calcium gadolinium terbium nitride CaGd3Tb4N8 (R-3m); r²SCAN (remark: 4f moments left out); largest atom-resolved magnetic moment 6.90 Bohr magnetons; magnetisation μ_0M 0.97 T; spin polarization ratio at the Fermi energy (absolute value) 86 %; energy gain of the FM state over the most stable alternative spin configuration 22 meV per magnetic atom
Cd5S5H2BrCl (Cm); HSE06+D3; net spin moment 0.0 μB/atom
NiBe3 (Fm-3m), (210) surface, no spin; r²SCAN; E_vac − E_F 4.7 eV
intermetallic MoIrPt7 (Fmm2), (011) face; r²SCAN; surface energy σ 2.2 J/m²